DFT results

PICl6 (P1) by r2SCAN+D4 => volume 32 Å³ per atom
Cs2HgPdF6 (I4/mmm, #139), non-spin-polarized by r2SCAN => volume 19 Å³ per atom
Sc2Sb3Te3Br9 (P31m, #157) by r2SCAN+rVV10 => volume 33 Å³ per atom
CaYO2(NO2) (Cm, #8) by HSE06 => volume 14 Å³ per atom